## AsSbSeTe2 (space group R3m)
PBE+D3(BJ) results
formation energy: -0.12 eV/atom

## MgGeN2 (space group #160)
LDA results
formation energy: -0.67 eV/atom

## CdSb (space group #123), using the InSb cell parameters
SCAN results
remark: doubtful
mean Fermi velocity: 10.10 10⁵ m/s

## half-Heusler YPtBi, -1.5% (111) biaxial strain
PET-OMat-S (machine-learned potential) results
volume: 25.1 Å³/atom

## ScAlO3 (space group #15), under 8 GPa
r2SCAN results
remark: doubtful
mean electron effective mass: 2.44 m_e

## MgPbO2 (space group #129)
r2SCAN+rVV10 results
volume: 17.7 Å³/atom

## MoSSe (space group #186), +1.6% [1-100] uniaxial strain
LDA results
lowest optical phonon at the zone centre (negative if imaginary): 30.88 cm⁻¹

## Mn3AgN (space group #115)
r2SCAN results
net magnetic moment: 0.00 μB/atom